Simulation summary

Calculations on HfTiO4 in I41md with LAK (remark: doubtful: it includes the strain energy of another functional's geometry) yield an E$_{mix}$ (ref. TiO$_{2}$ and HfO$_{2}$, both P42/mnm) of 19.37 meV/atom.